r2SCAN meta-GGA predicts that double perovskite lanthanum magnesium titanate has a bulk modulus B_0 of 158 GPa. r²SCAN+rVV10 predicts that CaGa2Te2S2 (R-3m) has a volumetric mass density of 4.23 g/cc and a crystal binding energy relative to isolated atoms of 3.87 eV/atom. r2SCAN meta-GGA gives CaLaCrTiO6 (Pc) a volumetric mass density of 5.42 g/cc, a ΔE vs. competing phases of 1 meV/atom and a crystal binding energy relative to isolated atoms of 6.44 eV/atom. r²SCAN+rVV10 predicts that InGeTe (R-3m) has a formation energy per atom of -0.25 eV/atom. r2SCAN meta-GGA predicts that Cu7Ag (Pmmm) has a magnetization M of 0.00 Bohr magnetons per atom. r2SCAN meta-GGA gives Heusler Pd2MnAl (remark: the magnetic order is undecided) a site magnetic moment (max.) of 4.07 μ_B, a saturation magnetization of 0.88 T, an absolute value of the spin polarization at E_F of 19 % and a FM stabilisation energy against the most favourable competing order of 0.0 meV per magnetic atom. In experiments on Pd2MnAl (phase not stated), the ordered moment is 4.4 μB (for Mn, disordered, neutron diffraction). HSE06 hybrid DFT gives Lu2Mn2O7 (Fd-3m) a calculated smallest direct band-gap energy E_g,dir of 2.86 eV, a volumetric mass density of 8.09 g/cc and a ΔE vs. competing phases of -26 meV/atom. r2SCAN meta-GGA gives Fe3Pd5 (Cmmm) a formation energy per atom of -0.13 eV/atom. r2SCAN meta-GGA predicts that Fe5Co3 (Pn-3m) has an elastic shear modulus of 109 GPa and a Young's modulus (Y) of 277 GPa. r2SCAN meta-GGA gives Ta2Fe3Ge (P63/mmc) an elastic shear modulus of 104 GPa and a Young's modulus (Y) of 265 GPa. diffusion Monte Carlo on cohesion (with LDA's fixed nodes, against r²SCAN+rVV10) gives Rb2K2OI2 (I4/mmm) a DMC correction to the cohesive energy of -0.05 eV/atom. HSE06 hybrid DFT gives B1 caesium fluoride a calculated smallest direct band-gap energy E_g,dir of 7.49 eV. r²SCAN+rVV10 predicts that triclinic Na4P4O12·4H2O(001) surface has a surface energy of 0.42 J/m². r²SCAN+rVV10 predicts that CdBe2Se3 (Cmc21) has a formation energy per atom of -0.85 eV/atom. G0W0@r²SCAN (with r²SCAN's spin-orbit coupling added) gives zincblende magnesium telluride a calculated spin-orbit-corrected G0W0 minimum direct gap of 3.93 eV and a calculated minimum direct gap minus fundamental gap from G0W0 with spin-orbit coupling of 0.00 eV. r²SCAN+rVV10 predicts that CaPb3Se4(010) surface (Cmmm) has a surface energy of 0.41 J/m². r2SCAN meta-GGA predicts that TaPd (P4/nmm) has a formation energy per atom of -0.37 eV/atom. r²SCAN+rVV10 predicts that Mg2ZnS3 (Cc) has an elastic shear modulus of 24 GPa and a Young's modulus (Y) of 64 GPa. GW (G0W0@HSE06) gives KTaOCl4 (C2) a calculated bandgap of 5.89 eV. r²SCAN+rVV10 predicts that AgSbTe(201) surface (C2/m) has a surface energy of 0.40 J/m². r2SCAN meta-GGA gives Mn3Ga2Al (Cmmm) an elastic shear modulus of 71 GPa and a Young's modulus (Y) of 173 GPa. HSE06 hybrid DFT predicts that tetragonal platinous sulfide has a calculated bandgap of 1.66 eV. Experiment gives it a band gap of 0.64 eV (tetragonal, B17, polycrystal, thermal gap, p-type). r2SCAN meta-GGA predicts that Cu2MgSe2 (P-3m1) has a formation energy per atom of -0.61 eV/atom. r2SCAN meta-GGA gives Fe2Co5(112) surface (C2/m) a surface energy of 2.56 J/m². a fit to the RPA's screening (on r²SCAN's bands) gives magnesium metasilicate (P-1) an inverse screening length μ of 1.44 Å⁻¹. r²SCAN+rVV10 predicts that the (01-18) surface of Pb3SnTe4 (R-3m) has a surface energy of 0.32 J/m². r2SCAN meta-GGA gives the (212) surface of L10 MnPd (P4/mmm) a vacuum work function of 4.22 eV. HSE06 hybrid DFT gives MnPd3O8 (R-3m) a calculated bandgap of 3.11 eV. HSE06 hybrid DFT predicts that K2GeSe3 (P-1) has a calculated smallest direct band-gap energy E_g,dir of 2.79 eV and a calculated band-gap energy (incl. SOC) of 2.67 eV. PBEsol+DMFT at 600 K, paramagnetic gives Ti4ON3 (Pm-3m) a m*/m_band (DMFT) of 1.26, a linear specific-heat coefficient γ (DMFT, per f.u.) of 11.2 mJ/(mol K²), a DMFT instantaneous local magnetic moment of 1.456 μ_B, a long-time μ_loc (DMFT) of 0.15 μ_B and a charge gap of the paramagnetic DMFT solution of 0.0 eV. r2SCAN meta-GGA gives half-Heusler ScNiBi a relative total energy ΔE of the ZrBeSi-type polymorph of 310 meV/atom. r²SCAN+U predicts that YMn7O12 (Im-3) has a magnetization M of 1.40 Bohr magnetons per atom.